First-principles data

Q: What does rev-vdW-DF2 give for a parallel bilayer of H-MoTe2 midway between AbA BcB and AbA CaC stacking (anions in capital letters, lowest plane first, electric field D/ε0 applied along the stacking axis, positive bottom to top, atoms not allowed to move) (remark: not checked against measurements)?
A: The relative energy with respect to AbA BcB stacking at a field of 2 V/nm is 21.74 meV per unit cell.

Q: What does LDA give for a parallel bilayer of WS2 on MoS2 midway between AbA BcB and AbA CaC stacking (stacking labeled bottom to top, anions in uppercase, strained to a common lattice constant, applied out-of-plane field D/ε0, positive upward, fixed atomic positions) (remark: not checked against measurements)?
A: The relative energy with respect to AbA BcB stacking at a field of 2 V/nm is 17.02 meV per unit cell.

Q: What does r²SCAN+rVV10 give for a bilayer of WSSe (Se-W-S from the bottom) on WSSe (S-W-Se from the bottom) midway between AbA BcB and AbA CaC stacking (anions in capital letters, lowest plane first, electric field D/ε0 applied along the stacking axis, positive bottom to top, atoms not allowed to move) (remark: not checked against measurements)?
A: The relative energy with respect to AbA BcB stacking at a field of 2 V/nm is 12.31 meV per unit cell.

Q: What does rev-vdW-DF2 give for a bilayer of MoSSe (S-Mo-Se from the bottom) on MoSSe (Se-Mo-S from the bottom) midway between AbA BcB and AbA CaC stacking (anions in capital letters, lowest plane first, electric field D/ε0 applied along the stacking axis, positive bottom to top, atoms not allowed to move) (remark: not checked against measurements)?
A: The relative energy with respect to AbA BcB stacking at a field of 2 V/nm is 16.96 meV per unit cell.